| Formula | System | Method | Remark | Result |
|---|---|---|---|---|
| isolated slab with 2 metal-atom layers built from bulk non-polar Pbcn HfO2 in the (111) orientation | indices defined for lattice constants 4.9, 5.7, 5.2 Å, nothing adsorbed | r2SCAN+rVV10 | not checked against measurements; the k-mesh can miss a band edge | average ionization potential of the two surfaces 7.09 eV; electron affinity averaged over both surfaces 2.71 eV; theoretical band-gap energy (counting any surface states) 4.38 eV |
| polar o-phase (Pca21) ZrO2 (011) film with 8 layers of metal ions and vacuum on both sides | polar c axis, coverage of 3 NH3 per 38 Å² on each face | one-shot HSE06 on r2SCAN+rVV10 orbitals and geometries | this method missed its lab check; it may have no barrier to the lower form; some molecules are loosely bound and turn easily; sensitive to the arrangement of H; only metastable; the k-mesh can miss a band edge | bulk-based ionization potential (IP) of the positive polar face 5.63 eV; ionization energy from the bulk VBM at the negative polar surface 6.46 eV |
| isolated slab with 3 metal-atom layers built from bulk non-polar Pbcn Hf0.5Zr0.5O2 in the (110) orientation | Miller indices referred to a 5.0 × 5.7 × 5.2 Å cell, alternating Hf and Zr planes, clean surface | r2SCAN+rVV10 | not checked against measurements; the k-mesh can miss a band edge | average ionization potential of the two surfaces 6.71 eV; electron affinity averaged over both surfaces 2.13 eV; theoretical band-gap energy (counting any surface states) 4.58 eV |